DFT results

ZrPdTe4 (P-3m1) | rev-vdW-DF2 | electronic DOS in a window of about ±0.4 eV centered on the Fermi energy 0.464 states/eV per atom
Al1 Ca3 O1 (Pm-3m, No. 221), Fe at the Al position, 25% Fe doping | PBEsol (remark: doubtful: the run may have ended in a false, metastable or unconverged electronic or spin state) | electronic DOS in a window of about ±0.4 eV centered on the Fermi energy 0.738 states/eV per atom | spin polarisation in the vicinity of the Fermi level -35.20 % | net spin magnetic moment per cell 1.573 μ_B | maximum local spin moment 2.548 μ_B
ordered Hf0.5Ti0.5N (P63/mmc, No. 194), neutral Ti vacancy, 32-atom host supercell | r2SCAN+SOC | electronic DOS in a window of about ±0.4 eV centered on the Fermi energy 0.200 states/eV per atom
Al1 Nb2 (I4/mcm, No. 140), Zn at the Al position, 1 of 16 replaced | MS-B86bl | electronic DOS in a window of about ±0.4 eV centered on the Fermi energy 0.696 states/eV per atom
TaNbW2S8 (P-6m2) | optB86b-vdW | electronic DOS in a window of about ±0.4 eV centered on the Fermi energy 0.357 states/eV per atom
CoCu3Al6 (P3m1), Si substituting for Al (site 6 of 6), 1 in 18 | TM | electronic DOS in a window of about ±0.4 eV centered on the Fermi energy 0.238 states/eV per atom
Cu1 Fe1 Pd1 Pt1 (I-4m2, No. 119) | r2SCAN | electronic DOS in a window of about ±0.4 eV centered on the Fermi energy 0.403 states/eV per atom | spin polarisation in the vicinity of the Fermi level -39.59 % | maximum local spin moment 3.467 μ_B
Ba3 Ga1 O5 (I4/mcm, No. 140), neutral O vacancy (6-fold site), 36-atom host supercell | PBEsol | electronic DOS in a window of about ±0.4 eV centered on the Fermi energy 0.651 states/eV per atom
Cu1 In2 Nb1 (P4/mmm, No. 123), Mo at the Nb position, 1 of 8 replaced | r2SCAN+SOC | electronic DOS in a window of about ±0.4 eV centered on the Fermi energy 0.327 states/eV per atom
Ba1 Ir1 Rh1 Sn2 (I-4m2, No. 119), Sr at the Ba position, 1 of 5 replaced | r2SCAN | electronic DOS in a window of about ±0.4 eV centered on the Fermi energy 0.411 states/eV per atom
Sn1 Ti2 (P63/mmc, No. 194), Si at the Ti position (11-fold site), 1 of 24 replaced | HSE06 | electronic DOS in a window of about ±0.4 eV centered on the Fermi energy 0.493 states/eV per atom
Al4 Ca2 Pd1 Pt3 (P-4m2, No. 115), Ag at the Pt position (4-fold site), 1 of 12 replaced | r2SCAN | electronic DOS in a window of about ±0.4 eV centered on the Fermi energy 0.467 states/eV per atom